{"compound": "TaRh2Al intermetallic", "space_group": "I4/mmm", "method": "r2SCAN meta-GGA", "in-plane ρλ product [10⁻¹⁶ Ω m²]": 30.25, "ρ_0λ along c [10⁻¹⁶ Ω m²]": 15.53}
{"compound": "ScAg2Ga intermetallic", "space_group": "P4/mmm", "system": "constrained to the ScPd2Ga lattice", "method": "r2SCAN meta-GGA", "in-plane ρλ product [10⁻¹⁶ Ω m²]": 10.92, "ρ_0λ along c [10⁻¹⁶ Ω m²]": 16.75}
{"compound": "AuO (gold oxide)", "space_group": "P42/mmc", "method": "DFT (PBEsol)", "in-plane ρλ product [10⁻¹⁶ Ω m²]": 18.63, "ρ_0λ along c [10⁻¹⁶ Ω m²]": 16.11}
{"compound": "PdCu3 intermetallic", "space_group": "I4/mmm", "method": "DFT (PBEsol)", "in-plane ρλ product [10⁻¹⁶ Ω m²]": 9.125, "ρ_0λ along c [10⁻¹⁶ Ω m²]": 7.802}